First-principles data

Crystal, Case, Theory, Remark, Result
OC(O)CCO* fragmentation step giving CC(O)O* + CO* on an Ir(100) slab, -, harmonic transition-state theory on RPBE//rev-vdW-DF2, -, "log10 of the forward rate constant in s⁻¹ (200 °C) 8.3; log10 of the forward rate constant in s⁻¹ (300 °C) 9.1; log10 of the forward rate constant in s⁻¹ (400 °C) 9.7; log10 of the backward rate constant in s⁻¹ (300 °C, per site at unit coverages) -2.1"
amorphous oxide with a metal composition of In:Ga:Zn = 5:1:6, "Zn atom (neighbours O at 1.91, 1.93, 2.09 and 2.12 Å; nearest metal Zn at 2.80 Å), no defects, quench #7", HSE06 ΔSCF on r2SCAN geometries, not checked against measurements; a learned potential made the glass, core-level Zn 2p binding-energy shift (relative to its element's mean in the defect-free film) 0.58 eV